First-principles data

We ran rVV10 on CaTc₂O₈ (P3̄m1) and found that its E_form is -1.98 eV atom⁻¹.

We ran r²SCAN+D3(BJ) on Zr₃TiC (Pm3̄m) and found that its E_form is -0.29 eV atom⁻¹.